First-principles data

IrPd8 (I4/mmm)
functional: r2SCAN
calculated bandgap energy: 0.00 eV

Ca2Ta2O7 (Fd-3m), +0.5% uniaxial strain along [110]
functional: r2SCAN
m_h* (harmonic average over directions): 1.704 m_e
strain energy E_s: 0.219 meV atom⁻¹
uniaxial stress (tension positive): 1.346 GPa

SrTiF6 (Fm-3m)
functional: PET-OMat-S (machine-learned potential)
remark: without LO-TO splitting
ω_max(Γ): 617 1/cm

Ge2Si2C (Imm2), -2.4% biaxial strain in the (100) plane
functional: r2SCAN
longest Si–neighbour distance in the first coordination sphere: 2.320 Å
lattice strain Δd/d_0 of the (100) planes: 1.539 %

BaLi2GeS4 (I-42m)
functional: HSE06
m_e*: 0.42 m_e

Ti3VC3N (R3m)
functional: WC
DOS within ~0.2 eV of E_F: 0.342 states/eV per atom

C20H14N2S6 (P21/c), P = 3 GPa
functional: HSE06+D3(BJ)
calculated bandgap energy: 1.31 eV

Pd4InSn2Sb (I4/mmm)
functional: PBEsol
remark: without LO-TO splitting
ω_max(Γ): 168 1/cm

Ge2SnSiO8 (Pmmm), ε = +2% along [001], all other strain components zero
functional: r2SCAN
m_e*: 0.27 m_e

Bi2Sb2Se3Te3 (R-3m), R-3m-ordered, unlike-pair fraction 20%
functional: rev-vdW-DF2
atomic volume: 30.7 A^3/atom

Mg4PdZn2 (R-3m), keeping the Mg4PdAu2 lattice
functional: BEEF-vdW
calculated bandgap energy: 0.00 eV

Co3PtNi4 (P4/mmm)
functional: MACE-MPA-0 (machine-learned potential)
G_H: 106.9 GPa
Hill-averaged Young's modulus: 276.6 GPa
elastic stiffness coefficient c11: 396.8 GPa
elastic stiffness coefficient c12: 105.8 GPa
elastic stiffness coefficient c13: 173.6 GPa
elastic stiffness coefficient c33: 312.8 GPa